Simulation summary

| formula | symmetry | theory | remark | effective mass of electrons [mₑ] |
|---|---|---|---|---|
| Zn2SnSiBiAs3 | P1, #1 | HISS+SOC | - | 0.07 |
| Ba4CaSe3S2 | Cm, #8 | GGA-PBEsol | doubtful | 0.42 |
| strontium calcium mercury phosphide SrCaHgP2 | Cmc21, #36 | GGA-PBEsol | - | 0.14 |
| lithium yttrium palladium germanide LiYPdGe | F-43m, #216 | DFT-LDA | - | 0.41 |
| sodium rubidium bismuth telluride NaRbBi2Te4 | C2, #5 | GGA-PBEsol | - | 0.34 |
| Zn7S2Se3Te2 | R3m | AM05 | - | 0.11 |
| SrBa2NP | P4/mmm, #123 | HSE | - | 0.21 |
| PbHg3S3Te | Pmn21, #31 | GGA-PBEsol | - | 0.29 |
| Sn4S5Se3 | P3m1 | rVV10 | - | 0.34 |
| In2AlGaS2Se2 | Pm | PBEsol+D3(BJ) | - | 0.17 |
| Ga2Al2As3Bi | Cmm2, #35 | HLE17 | - | 0.03 |
| HfLuSbO6 | P312, #149 | r2SCAN+D3(BJ)-ATM | - | 0.44 |
| strontium zirconium lead oxide SrZrPb2O7 | C2, #5 | MS2 | - | 0.36 |
| titanium platinum tin silicide Ti4Pt4Sn3Si | Amm2, #38 | r²SCAN | doubtful | 0.68 |
| Mg2CdS2O | Cm, #8 | EV93 | - | 0.30 |
| niobium molybdenum oxide Nb2MoO8 | Cm, #8 | GGA-PBEsol | - | 1.06 |
| NaKPH | P3m1, #156 | DFT-LDA | - | 0.24 |
| Al2CO | P-4m2, #115 | GGA-PBEsol | - | 0.26 |
| Ce2N2S | P-3m1, #164 | GGA-PBEsol | - | 3.19 |
| Cd2Si2PSbAs2 | C2, #5 | r²SCAN | - | 0.12 |
| CdZn4Se3Te2 | Imm2 | DFT-LDA | - | 0.07 |
| silver gallium aluminum sulfide AgGa4AlS8 | P-42m, #111 | r2SCAN+SOC | - | 0.26 |
| YLa3B4S12 | Pm, #6 | r²SCAN | - | 2.02 |
| Cs3AsO4 | P63, #173 | GGA-PBEsol | - | 0.57 |